First-principles data

In the lab, Sr(IO3)2(H2O) (phase not stated) shows a formation enthalpy of -1313 kJ/mol, or -1.134 eV/atom. According to r2SCAN meta-GGA, Sr(IO<sub>3</sub>)<sub>2</sub>·H<sub>2</sub>O in C2/c has a formation energy of -1.11 eV/atom.